monolayer ZrS2 on a polar monolayer of CuBiP2S6 (√3×√3 on 1×1 cells, rotated by 30°, the polar layer strained to fit, the polar layer's dipole away from ZrS2, which lies on its side without the Cu) was studied in r²SCAN+rVV10 (remark: not checked against measurements), where its calculated VBM–CBM gap equals 1.18 eV.
layered hexagonal (held flat) AlN with Mg on 8.33% of the cation sites and Si on 8.33% of the cation sites (clamped to the wurtzite phase's (0001) plane at -2% biaxial strain, one quasi-random Al40Mg4Si4N48 cell) was studied in LDA (remark: the same calculation in HSE06 missed its lab check), where its calculated VBM–CBM gap (counting any defect levels) equals 3.54 eV.
Mg and Ti co-doped wurtzite AlN (16.7% and 16.7% of cation sites, respectively) ((0001) film, biaxial strain ε = -2%, one Al32Mg8Ti8N48 quasirandom cell, lowest-lying unconstrained +P to −P path found, 48 f.u.) was studied in HSE06 on r²SCAN+rVV10 geometries, where its calculated VBM–CBM gap (at the transition state) equals 2.74 eV.
Within HSE06 on r²SCAN+rVV10 geometries, wurtzite Al0.67Sc0.33N carrying Si on the cation sublattice at 2.08% site occupancy and C on the anion sublattice at 2.08% site occupancy (fully relaxed, single Al31Sc16SiCN47 SQS) (remark: this method missed its lab check) is found to have a calculated VBM–CBM gap (counting any defect levels) of 3.68 eV.